First-principles data

| formula | case | theory | remark | AR_↑ [fΩ m²] | spin-down RA product [fΩ m²] |
|---|---|---|---|---|---|
| Mn at the (21-31) twin boundary in hcp Ru | substituting for Ru, 1.07 solute atoms per nm² | LDA + Landauer transport | the same calculation in r2SCAN missed its lab check on pure metals' clean boundaries; what a magnetic solute adds depends strongly on the functional; may not be converged | 1.53 | 1.56 |
| L10 TiAl(101) / 7.2 F atoms per nm² / L10 TiAl(101) junction | from bottom to top, no twist between close-packed directions, aligned leads | LDA + Landauer transport | the same calculation in r2SCAN missed its lab check on sharp joins of pure metals; an idealized interface; its magnetic state is unsure | 4.98 | 4.98 |
| Ti at the Σ17 (410)[001] symmetric tilt grain boundary in fcc Cu | substituting for Cu, 1.26 solute atoms per nm² | LDA + Landauer transport | the same calculation in r2SCAN missed its lab check on pure metals' clean boundaries; what a magnetic solute adds depends strongly on the functional; the functionals differ on the solute's moment; may not be converged; its magnetic state is unsure | 0.587 | 0.587 |
| Mn at the Σ9 (221)[1-10] symmetric tilt grain boundary in fcc Rh | substitutional at Rh site, 2.31 solute atoms/nm² | LDA + Landauer transport | the same calculation in r2SCAN missed its lab check on pure metals' clean boundaries; what a magnetic solute adds depends strongly on the functional; may not be converged | 0.843 | 1.03 |
| substitutional Mn on the Ru site at the Σ7(321)[-111] symmetric tilt grain boundary in CsCl-type RuAl | solute coverage 3.0 atoms/nm² | r2SCAN + Landauer transport | this method missed its lab check on pure metals' clean boundaries; what a magnetic solute adds depends strongly on the functional; may not be converged | 2.21 | 3.66 |
| Mn substituting for Ni at the (101) twin boundary in MnP-type NiSi | 1.98 solute atoms per nm² | r2SCAN + Landauer transport | this method missed its lab check on pure metals' clean boundaries; a lower structure may exist; the solute hardly binds there; the solute's site lies off the boundary plane; the functionals differ widely on the added resistance; what a magnetic solute adds depends strongly on the functional; may not be converged | 2.64 | 4.10 |